Simulation summary

| Formula | Symmetry | Case | Functional | Work function Φ [eV] |
|---|---|---|---|---|
| orthorhombic Ca2ZnSi3 (1 1 1) surface | Fmmm | top layer ZnSi, then 2 Ca | DFT (r2SCAN) | 3.7 |
| orthorhombic ThAu (0 1 0) surface | Cmcm | top layer Th, then Au | DFT (r2SCAN) | 2.8 |
| hexagonal zirconium monophosphide (0001) surface | P6_3/mmc | top layer a half layer of P, then Zr | DFT (r2SCAN) | 5.2 |
| rhombohedral CdAl4Sb4S (01-120) surface | R3m | top layer a half layer of CdS, then Al4Sb4 | r2SCAN+rVV10 | 4.5 |